Simulation summary

compound, space group, method, bulk modulus K [GPa]
Ir3RhY2P4, P-4m2, DFT (r2SCAN), 194
Ga2MoTi3, Cmmm, DFT (r2SCAN), 149
WCoMg2O6, R3, r2SCAN+U, 155
IrNi4Nb, F-43m, DFT (r2SCAN), 262
Cu6TaZr2, P6/mmm, DFT (r2SCAN), 152
C3H2AgN3O2, P21/c, r2SCAN+rVV10, 33
WTa3B4, Pm, DFT (r2SCAN), 315
V6Rh5Pt, Immm, DFT (r2SCAN), 218
Sr3Ba5, Pmm2, DFT (r2SCAN), 10
Ba2OI2, Ibam, r2SCAN+rVV10, 28
PtVZr2N, P4/mmm, DFT (r2SCAN), 192
ZrHfGe2, Pmc21, DFT (r2SCAN), 135
Sc6PdS4, Cmcm, DFT (r2SCAN), 99
Ag2Ca4Ge, R-3m, DFT (r2SCAN), 34
Ag3SnP7, P21/m, DFT (r2SCAN), 73
Pt2CuAu, C2/m, DFT (r2SCAN), 214
Li2B6O9F2, Cc, DFT (r2SCAN), 40
Sc2FeRu5B2, P4/mbm, DFT (r2SCAN), 226
Sc2SiP, Cmcm, DFT (r2SCAN), 100
Zn4Y2CaSi4, Immm, DFT (r2SCAN), 86
MnBiSr3O6, P21/c, r2SCAN+U, 87
InPd4Ca2Ge3, P-4m2, DFT (r2SCAN), 96
CsRbTl2Br8, I-4, r2SCAN+rVV10, 13
Ag5Se2S, Imm2, DFT (r2SCAN), 48